DFT results

Crystal & Symmetry & Method & Volume [Å³/atom] \\
\hline
Ba$_2$Se$_3$Zn & Pnma & r²SCAN & 30.1 \\